Computed values

* InAgS2 in R3m, no. 160, (10-11) face: r²SCAN γ_surf 0.2 J/m^2
* CaBaSi in P-62m, no. 189, (11-20) face: r²SCAN γ_surf 0.7 J/m^2
* Al2Mn6NbTi3 in P3m1, no. 156, (0001) face: r²SCAN γ_surf 2.4 J/m^2
* SnTi3 in Pm-3n, no. 223, (210) face: r²SCAN γ_surf 1.7 J/m^2
* HgNaAs in Pnma, no. 62, (210) face: r2SCAN+rVV10 γ_surf 0.5 J/m^2
* Fe3CoN4 in P-43m, no. 215, (221) face: r²SCAN γ_surf 1.5 J/m^2
* Mn5Nb4Li6H30 in Imm2, no. 44, (101) face: r²SCAN γ_surf 0.7 J/m^2
* V2Ti3N5 in P2/c, no. 13, (201) face: r²SCAN γ_surf 1.9 J/m^2
* Ru2MnTi in Fm-3m, no. 225, (111) face: r²SCAN γ_surf 2.8 J/m^2
* K16LiMgV8Mn6H48 in Fm-3m, (100) surface: r2SCAN+rVV10 γ_surf 0.6 J/m^2
* TiMnFeAl in F-43m, (100) surface: r²SCAN γ_surf 2.0 J/m^2
* Pd6NiCa in Fm-3m, no. 225, (331) face: r²SCAN γ_surf 1.4 J/m^2
* FeCaLiN2 in P3m1, no. 156, (10-10) face: r²SCAN (remark: may be polar) γ_surf 1.2 J/m^2
* CuAg3TeS in I213, no. 199, (310) face: r2SCAN+rVV10 (remark: perhaps lowered by a distortion) γ_surf 0.5 J/m^2
* BiCdNa2KO in Cmcm, no. 63, (130) face: r2SCAN+rVV10 γ_surf 0.4 J/m^2
* RuBiO4 in C2, no. 5, (110) face: r2SCAN+rVV10 γ_surf 0.8 J/m^2
* Rh2S3 in R-3c, no. 167, (11-26) face: r²SCAN γ_surf 1.1 J/m^2
* InNiPd2 in Fm-3m, no. 225, (331) face, no spin: PBEsol γ_surf 1.6 J/m^2
* ZnNi5 in P63/mcm, no. 193, (11-20) face: r²SCAN γ_surf 2.0 J/m^2
* S in R-3, no. 148, (3-1-21) face: r2SCAN+D4 γ_surf 0.2 J/m^2
* MgSb2S4 in C2/m, no. 12, (10-2) face: r2SCAN+rVV10 γ_surf 0.3 J/m^2
* K2GeH6 in Fm-3m, no. 225, (551) face: r²SCAN γ_surf 0.2 J/m^2
* Mn2C in Pbcn, no. 60, (110) face: r²SCAN γ_surf 2.0 J/m^2
* Hf3Se in Cmcm, (010) surface: r²SCAN γ_surf 1.4 J/m^2